According to PET-OMat-S (machine-learned potential), hexagonal Zr10Ga3Bi3 [P-62m] has a B0 of 102 GPa.
According to r²SCAN, oxygen replacing nitrogen (site 1 of 3) in hexagonal Ta3V2N5 [P-6m2] (1 in 20) has a density of electronic states g(E) within roughly 0.4 eV on either side of the Fermi level of 0.126 states/eV per atom.
According to rev-vdW-DF2, the neutral niobium self-interstitial in hexagonal TaNb2MoS8 [P-6m2] (48-atom cell) has a density of electronic states g(E) within roughly 0.4 eV on either side of the Fermi level of 0.370 states/eV per atom, a net magnetic moment of the simulation cell (spin only) of 0.003 μ_B and a largest single-site spin moment (m_max) of 0.000 μ_B.
At the r²SCAN level, a neutral As vacancy (site 2 of 5) in In2Ga4As5Sb [Pm] (48-atom cell, from the pure elements) shows a ΔEf of 2.8 eV.
According to GGA-PBEsol, a (110)-oriented surface of tetragonal Mg5Hf3 [P4/mmm] (4.4 Å film) has a specific surface energy of 1.2 J m⁻².
At the GGA-PBEsol level, a (0001)-oriented surface of rhombohedral V3C2 [R-3c] (9.1 Å film) shows a specific surface energy of 3.8 J m⁻².
At the HSE level, aluminum replacing nickel in rhombohedral CoNi2Sn4 [R-3m] (12.5% Al) shows a density of electronic states g(E) within roughly 0.4 eV on either side of the Fermi level of 0.346 states/eV per atom.
According to MS0, gallium replacing tin (site 1 of 2) in tetragonal MoPd12Sn3 [P4/mmm] (1 in 6) has a density of electronic states g(E) within roughly 0.4 eV on either side of the Fermi level of 0.427 states/eV per atom, a spin polarization ratio near the Fermi energy of 19.66 %, a net magnetic moment of the simulation cell (spin only) of 2.147 μ_B and a largest single-site spin moment (m_max) of 0.942 μ_B.
According to B1WC, AlZn15S10Te6 [P1] has a calculated largest energy gap near the Fermi level of 1.392 eV and a calculated electronic gap between occupied and empty levels of 0.000 eV.
At the HSE level, the neutral zinc self-interstitial in orthorhombic CsCdZn3As3 [Pmm2] (32-atom cell, from the pure elements) shows a ΔEf of 2.1 eV.
At the GGA-PBEsol level, a slab cut parallel to the (110) plane of KNa2P (about 8 Å thick (on the ordered crystal's own axes), with In for the outermost Na) shows a mean nearest-neighbor separation of 3.124 angstrom, a height difference Δz between the highest and lowest atoms of 8.124 angstrom and a distance from a substituent to the closest unsubstituted atom of the slab of 3.093 angstrom.
At the HSE level, antimony replacing iridium in CsCl-type IrAl (1 in 16) shows a density of electronic states g(E) within roughly 0.4 eV on either side of the Fermi level of 0.236 states/eV per atom.